Computed values

Q: What does BEEF-vdW give for Y₃PdAg₂In₃ (space group P-62m, No. 189)?
A: The volume is 23 Å³/atom.